Simulation summary

InMo₆As (space group Pm3̄, cubic), neutral H interstitial, 32-site supercell, all Δμ = 0 relative to the elemental phases; optB88-vdW (remark: doubtful: it includes the strain energy of another functional's geometry); energy of formation: 0.6 eV
ordered In₀.₅Ga₀.₅Sb₀.₂₅P₀.₇₅ (space group Cmm2, orthorhombic); PBEsol+D3(BJ)-ATM; B_0: 70 GPa